First-principles data

With rev-vdW-DF2, we obtain for SiCl2_ads on molybdenum (111) (remark: some starts fell apart, so it may be short-lived) a change in zero-point vibrational energy (ZPVE) upon adsorption of 0.03 eV, a net charge of the adsorbed species by Bader analysis of -0.70 e, a change in work function due to adsorption of one adsorbate per 1.2 nm² of 0.24 eV and a wavenumber of the stiffest harmonic adsorbate mode of 336 cm-1. Calculations on cyclo[CH2CH2CH2CH2CH2CH2CH2CH2]* on Ir(211) with rev-vdW-DF2 yield a change in zero-point vibrational energy (ZPVE) upon adsorption of -0.08 eV, a net charge of the adsorbed species by Bader analysis of 0.11 e, a change in work function due to adsorption of one adsorbate per 1.09 nm² of -0.91 eV and a wavenumber of the stiffest harmonic adsorbate mode of 2977 cm-1. With rev-vdW-DF2, we obtain for Al(CH3)3_ads on tungsten (110) (remark: some starts fell apart, so it may be short-lived) a change in zero-point vibrational energy (ZPVE) upon adsorption of -0.01 eV, a net charge of the adsorbed species by Bader analysis of 0.00 e, a change in work function due to adsorption of one adsorbate per 1.14 nm² of -0.71 eV and a wavenumber of the stiffest harmonic adsorbate mode of 3007 cm-1. With rev-vdW-DF2, we obtain for SiH3OCH(CH2N(CH3)2)(CH3) on NiSi2(111) with Si termination (remark: some starts fell apart, so it may be short-lived) a change in zero-point vibrational energy (ZPVE) upon adsorption of 0.04 eV, a net charge of the adsorbed species by Bader analysis of -0.04 e, a change in work function due to adsorption of one adsorbate per 1.15 nm² of -0.85 eV and a wavenumber of the stiffest harmonic adsorbate mode of 3072 cm-1.